Calculations on the band of the twist of SiH2 bonded to two Si (2 modes per cell) at the reacting site before the step H* + H* → H2(g) (with one atom from each of two neighbouring top atoms that aren't dimerised (SiH-H and SiH-H); each site atom also has an outer H) on (2×1) phase of H-covered Si(001) (lateral cell size 2.4 nm²) with DFT-PBEsol (remark: not checked against measurements; rough, from few k-points) yield an IR intensity per cell summed over both in-plane directions of 15 km/mol.
With DFT-PBEsol, we obtain for the band of the bend of OH bonded to Si (mixed with the Si-O stretch of OH bonded to Si; motion of the slab's own bonds; the higher in wavenumber of 2 such; one mode per cell) at the reacting site before the step O-H* + SiCl4 → O-SiCl3* + HCl on a-SiO2 with 4.1 surface OH sites per nm² (lateral cell size 1.5 nm²) (remark: not checked against measurements; one small patch, and a learned potential made the glass; less sure, as it couples to atoms that were held; rough, from few k-points) an IR intensity per cell summed over both in-plane directions of 280 km/mol.